Sc3Ge4 in Cmcm was studied in MS-B86bl, where its DOS within ~0.4 eV of EF equals 0.343 states/eV per atom.

MgTaPtAu in I-4m2 was studied in r²SCAN, where its DOS within ~0.4 eV of EF equals 0.553 states/eV per atom.

rhombohedral Ge3Bi2Te6 in R3m (under uniaxial strain of +0.75% in the [11-20] direction) was studied in rev-vdW-DF2, where its DOS within ~0.4 eV of EF equals 0.225 states/eV per atom.

Within r²SCAN, orthorhombic Ru5Al3 in Cmmm is found to have a DOS within ~0.4 eV of EF of 0.585 states/eV per atom and a largest single-site spin moment (m_max) of 1.517 μ_B.

Within MS2, orthorhombic Ta2Ni5Pd5 in Pmmm is found to have a DOS within ~0.4 eV of EF of 0.817 states/eV per atom.

orthorhombic CaCu2O3 in Pmmn was studied in GGA-PBEsol, where its DOS within ~0.4 eV of EF equals 0.282 states/eV per atom.

triclinic CrPt4 in P-1 ((100) biaxial strain, ε∥ = -3.6%, ε⊥ = 0) was studied in GGA-PBEsol, where its DOS within ~0.4 eV of EF equals 1.092 states/eV per atom, its largest single-site spin moment (m_max) equals 1.618 μ_B, its strain energy equals 76.04 meV atom⁻¹ and its half-trace of the in-plane stress tensor (compression negative) equals -25.82 GPa.

Within HLE17, monoclinic TaNb2Mo8 in C2/m is found to have a DOS within ~0.4 eV of EF of 0.620 states/eV per atom.

Within DFT-LDA, trigonal Pb4Si7C in P3m1 is found to have a DOS within ~0.4 eV of EF of 0.215 states/eV per atom.

Within GGA-PBEsol, tetragonal CaAg2Se4 in I4_1/a is found to have a DOS within ~0.4 eV of EF of 0.307 states/eV per atom.

tetragonal V2TaIr9 in P4/mmm was studied in TASK, where its DOS within ~0.4 eV of EF equals 0.469 states/eV per atom.

Within LAK, Hf4CN3 in C2/c (+1.5% shear strain between [010] and [100]) is found to have a DOS within ~0.4 eV of EF of 0.251 states/eV per atom.

Within r2SCAN+rVV10, hexagonal Fe3SnS2 in P6_3/mmc is found to have a DOS within ~0.4 eV of EF of 0.653 states/eV per atom, a DOS spin polarization near EF of -67.33 %, a largest single-site spin moment (m_max) of 3.183 μ_B and a local orbital moment on the most magnetic species of 0.061 μ_B.

tetragonal Ru2Ir9Co in P4/mmm (-1.2% isotropic strain within the (001) plane) was studied in GGA-PBEsol, where its DOS within ~0.4 eV of EF equals 0.966 states/eV per atom, its DOS spin polarization near EF equals -0.97 %, its strain energy equals 8.808 meV atom⁻¹ and its half-trace of the in-plane stress tensor (compression negative) equals -8.580 GPa.

Within r²SCAN, monoclinic Pd8Ag3 in C2/m (in the unit cell of Pd8Cu3) is found to have a DOS within ~0.4 eV of EF of 1.080 states/eV per atom.

Within LAK, hexagonal PtPd15 in P-6m2 is found to have a DOS within ~0.4 eV of EF of 1.982 states/eV per atom.

Within r2SCAN+SOC, Ir2Rh4Al3Ga3 in Pmmm (remark: doubtful: the average over energy may be far from the value at the Fermi level itself, and can even change the other way) is found to have a DOS within ~0.4 eV of EF of 0.344 states/eV per atom.

Au3InSb2 in Cmcm (+2% uniaxial strain along [100]) was studied in SCAN, where its DOS within ~0.4 eV of EF equals 0.344 states/eV per atom, its strain energy equals 0.872 meV atom⁻¹ and its uniaxial stress (+ tensile, − compressive) equals 0.778 GPa.

Within GGA-PBEsol, tetragonal HgInGa4Se8 in P-42m is found to have a DOS within ~0.4 eV of EF of 0.284 states/eV per atom, a Hill shear modulus of 10.57 GPa, a Young's modulus E in the Hill approximation of 28.48 GPa, an elastic stiffness c11 of 42.62 GPa, an elastic stiffness c12 of 26.77 GPa and an elastic stiffness c13 of 25.75 GPa.

monoclinic C18H10Cl2As2O4 in P2_1/c was studied in r2SCAN+D3(BJ), where its DOS within ~0.4 eV of EF equals 0.070 states/eV per atom.

monoclinic Ti6NbAl5 in P2/m (16 GPa) was studied in EV93, where its DOS within ~0.4 eV of EF equals 0.735 states/eV per atom.

Within r²SCAN, orthorhombic Zr3Ni4Ge4 in Immm (+2.4% isotropic strain within the (001) plane) is found to have a DOS within ~0.4 eV of EF of 0.409 states/eV per atom, a strain energy of 16.55 meV atom⁻¹ and a half-trace of the in-plane stress tensor (compression negative) of 7.327 GPa.

Within r2SCAN+rVV10, orthorhombic dichromium boride in Fddd (under uniaxial strain of +4.5% in the [100] direction) (remark: doubtful: the average over energy may be far from the value at the Fermi level itself, and can even change the other way) is found to have a DOS within ~0.4 eV of EF of 0.765 states/eV per atom.

trigonal Pt5S3Se6Te in P3m1 ((0001) biaxial strain, ε∥ = +2.25%, ε⊥ = 0) was studied in HSE06+D3(BJ), where its DOS within ~0.4 eV of EF equals 0.199 states/eV per atom.